r2SCAN+rVV10 run on C13H14O5 (P21) finished: electron density of states mass = 6.4 m_e, effective density of conduction states at 300 K = 4e+20 per cm³, distance to the next conduction band = 0.12 eV, hole mass = 11 m_e, hole density of states mass = 9.7 m_e, effective density of valence states at 300 K = 7.6e+20 per cm³
r2SCAN+rVV10 run on TeO₂ (tellurium dioxide) (C2/c) finished: electron density of states mass = 1.0 m_e, effective density of conduction states at 300 K = 2.6e+19 per cm³, distance to the next conduction band = 0.09 eV, hole mass = 1.1 m_e, hole density of states mass = 1.3 m_e, effective density of valence states at 300 K = 3.8e+19 per cm³